DFT results

We ran r2SCAN's bands fitted to HSE06's (with spin-orbit coupling) on AgN₂P in I-42d (temperature: 900, bands: hse06, carriers: holes, doping: 19) and found that its input bandgap (HSE06+SOC) is 3.34 eV.
We ran r2SCAN's bands fitted to HSE06's (with spin-orbit coupling) on CuTe₂Y in P3m1 (temperature: 600, bands: hse06, carriers: electrons, doping: 19) and found that its input bandgap (HSE06+SOC) is 0.87 eV.
When zircon-type lutetium vanadate in I4₁/amd is calculated with r2SCAN's bands fitted to HSE06's (with spin-orbit coupling), the input bandgap (HSE06+SOC) is 4.48 eV.
When MgB4 in Pnma is calculated with r2SCAN's bands fitted to HSE06's (with spin-orbit coupling), the input bandgap (HSE06+SOC) is 0.67 eV.
We ran r2SCAN's bands fitted to HSE06's (with spin-orbit coupling) on BNa₃P₂ in P2₁/c and found that its input bandgap (HSE06+SOC) is 2.63 eV.
We ran r2SCAN's bands fitted to HSE06's (with spin-orbit coupling) on InMg₂N₄Sb in Pc (temperature: 900, bands: hse06, carriers: electrons, doping: 19) and found that its input bandgap (HSE06+SOC) is 2.34 eV.
We ran r2SCAN's bands fitted to HSE06's (with spin-orbit coupling) on C₃CoN₃Sr₃ in P6₃/m and found that its input bandgap (HSE06+SOC) is 1.68 eV.
When lutetium tellurate in P4₂/mnm is calculated with r2SCAN's bands fitted to HSE06's (with spin-orbit coupling), the input bandgap (HSE06+SOC) is 4.71 eV.